Ca2CuIrO6 (P-1) | r2SCAN+U | mean Bader charge on calcium atoms: 1.61 e | mean Bader charge on copper atoms: 1.24 e | mean Bader charge on iridium atoms: 2.23 e | mean Bader charge on oxygen atoms: -1.12 e
Ni2AgSi4 (R-3m) | DFT-r2SCAN | ε1 at 633 nm: 6.2 | imaginary part of the dielectric constant at a wavelength of 633 nm: 16
Ag₄In₅ (C2/m, No. 12) | DFT-r2SCAN | worst-axis ρ0λ: 15.3 ×10⁻¹⁶ Ω m²
KCdPuCl₆ (P3̄1c, No. 163) | r2SCAN+rVV10 | Js: 0.21 T
Ru₂Rh₃ (C2/m, No. 12) | DFT-r2SCAN | L*: 92 | a* value: 0.00 | colour coordinate b*: 1 | colour coordinate C* (CIELAB): 2
lanthanum copper oxysulfide (LaCuOS) (P4/nmm, No. 129) | DFT-r2SCAN | stiffness matrix element C11: 181 GPa | stiffness matrix element C12: 50.4 GPa | stiffness matrix element C13: 62.2 GPa | stiffness matrix element C33: 117 GPa | stiffness matrix element C44: 37.6 GPa | stiffness matrix element C66: 45.3 GPa
YScGa₃ (Cmcm, No. 63) | DFT-r2SCAN | imaginary dielectric function ε2 (interband only) at 0.5 eV: 28 | imaginary dielectric function ε2 (interband only) at 0.75 eV: 36 | imaginary dielectric function ε2 (interband only) at 1 eV: 33 | imaginary dielectric function ε2 (interband only) at 1.25 eV: 23 | imaginary dielectric function ε2 (interband only) at 1.5 eV: 24 | imaginary dielectric function ε2 (interband only) at 2 eV: 16
CsRh(HF₂)F₄ (P1̄, No. 2) | DFT-r2SCAN | electron band mass: 30.00 m_0